First-principles data

## TlCdPSe [R3m, No. 160], constrained to the CdInPSe lattice
mBJ results
calculated energy gap: 0.47 eV

## ZnAuPdLa [R3m, No. 160], constrained to the LaPdCuZn lattice
r2SCAN meta-GGA results
calculated energy gap: 0.00 eV

## Se4O9 [R-3, No. 148], biaxially strained by -1% in the (0001) plane
DD-PBE0 results
calculated energy gap: 3.15 eV

## L10 PdMn [P4/mmm, No. 123]
SOGGA results
calculated energy gap: 0.00 eV

## Mg2CdS2O [Cm, No. 8]
DFT-LDA results
calculated energy gap: 0.53 eV

## In2AgAsSe2 [I-4m2, No. 119]
HSE06 hybrid DFT results
calculated energy gap: 0.57 eV

## MgLi2H4 [I4/mmm, No. 139]
DD-RSH-CAM results
calculated energy gap: 4.55 eV

## NbScC2 [R-3m, No. 166], constrained to the TiNbC2 lattice
MS2 results
calculated energy gap: 0.00 eV